r²SCAN predicts that the neutral O interstitial in Zr4N3 (I4/mmm, no. 139) (35-atom supercell, N-rich conditions) has an E_form of -5.34 eV.